Calculated properties

Crystal & Symmetry & Method & Remark & Energy of formation [eV per atom] & experiment \\
\hline
perovskite TiFeO$_3$ & Pnma & GGA-PBE & not the ground state; doubtful: it includes the strain energy of another functional's geometry & -2.2 & TiFeO3 (ilmenite, R-3): formation enthalpy -288.5 kcal/mol \\
SrFCl & P63/mmc & SevenNet-l3i5 (machine-learned potential) & - & -3.2 & - \\